* a-InZnO (In:Zn = 1:3), O atom (bonded to 2 In and 2 Zn; 2.86 Å from the defect) at interstitial H (charge -1; as H on metal; nearest metals In at 1.8 Å, Zn at 2.5 Å, Zn at 2.6 Å, Zn at 2.7 Å and Zn at 3.2 Å): r²SCAN (remark: such values missed their lab check; a learned potential made the glass; usually not the lowest form at this charge) oxygen-17 quadrupolar coupling C_Q -2.46 MHz, EFG tensor asymmetry 0.20